Calculated properties

| Crystal | Symmetry | System | Theory | Remark | Result | experiment |
|---|---|---|---|---|---|---|
| Mg1 N1 Sc2 | No. 194 | - | r2SCAN | - | lattice parameter a 3.231 Å; c-axis lattice parameter 15.79 Å; density 2.983 g cm⁻³; mean nearest-neighbour distance 2.474 Å | - |
| LiLaS2 | R3m | - | rSCAN | - | cell volume per atom 24.8 Å³/atom | - |
| Mo3 N6 Nb1 Ti2 | No. 146 | - | HSE06 | - | density of electronic states g(E) within roughly 0.4 eV on either side of the Fermi level 0.277 states/eV per atom | - |
| Rh2O3(II)-type In2O3 | - | -0.75% [010] uniaxial strain | HSE06 | - | calculated band gap E_g 2.51 eV | unstrained In2O3 (cubic bixbyite, Ia-3): band gap = 2.9 eV (indirect) |
| Mn2 Sb2 Sr1 | No. 164 | (0001) in-plane biaxial strain of -1% | r2SCAN | not the ground state; doubtful: it relaxed to a cell whose proportions differ from the given one's by over 8% | net spin moment 1.97 Bohr magnetons per atom | - |
| RbF2 | I4/mmm | +3% uniaxial strain along [100] | AM05 | without LO-TO splitting | highest-frequency Γ mode without LO–TO splitting 420 cm^-1 | - |
| ordered Ta0.75Nb0.25As0.25Sb0.75 | No. 8 | - | r2SCAN+SOC | doubtful: it includes the strain energy of another functional's geometry | E_f -0.19 eV per atom | - |
| Ba3 Hf2 O7 | No. 139 | (100) in-plane biaxial strain of -1.5% | PET-OMat-S (machine-learned potential) | - | cell volume per atom 15.8 Å³/atom | - |
| ZrTiMoCu | F-43m | - | PBEsol | - | bulk modulus K 157 GPa | - |
| Cu1 Ni1 | No. 166 | - | PBEsol+DMFT | - | maximum dynamically screened moment of a d shell in the paramagnetic state 0.278 Bohr magnetons; largest instantaneous d-electron local moment 1.020 Bohr magnetons; quasi-particle mass in units of the bare band mass 2.111 | - |
| Be1 S2 Zn1 | No. 122 | - | PBEsol | - | elastic-constant Debye temperature T_D 482.8 K | - |
| Co3 Mo2 Pt1 | No. 187 | - | HSE06 | - | calculated band gap E_g 0.00 eV | - |
| ordered MgGe0.5Si0.5P2 | No. 82 | - | r2SCAN+D3(BJ)-ATM | - | E_f -0.46 eV per atom | - |
| Al3 Ni1 | No. 2 | - | MEAM (force field) | - | cell volume per atom 14.1 Å³/atom | - |
| B3P2Sb | P-4m2 | - | LDA | - | E_f -0.06 eV per atom | - |
| BaRa3Pd2O6 | C2 | - | LDA | - | density of electronic states g(E) within roughly 0.4 eV on either side of the Fermi level 0.245 states/eV per atom | - |
| RbKCsTiOF5 | Imm2 | - | r2SCAN | - | cell volume per atom 21.1 Å³/atom | - |
| Al4 As4 In1 N1 | No. 44 | - | r2SCAN | - | average distance from Al to the nearest atom 2.158 Å | - |
| Mg3 N1 Zn1 | No. 221 | - | PBEsol | - | electron-phonon resistivity at 300 K 22.3 uOhm cm | - |
| P2 Sc1 Ti2 Zr1 | No. 107 | - | TM | - | E_f -1.23 eV per atom | - |
| Au1 Sc1 Se2 | No. 166 | - | SevenNet-0 (machine-learned potential) | - | cell volume per atom 27.5 Å³/atom | - |
| Au3 Ta1 | No. 129 | - | MACE-MPA-0 (machine-learned potential) | - | E_f -0.01 eV per atom | - |
| Nb3 Ru1 Ti1 | No. 160 | - | r2SCAN | - | density 8.535 g cm⁻³; mean nearest-neighbour distance 2.710 Å; lattice parameter a 4.572 Å; c-axis lattice parameter 13.79 Å; average distance between Ti and its 4 nearest neighbours 2.723 Å; average distance between Nb and its 4 nearest neighbours 2.763 Å | - |
| ordered CuAlSe0.5S1.5 | No. 5 | +1% [010] uniaxial strain | PBEsol | without LO-TO splitting | highest-frequency Γ mode without LO–TO splitting 428 cm^-1 | - |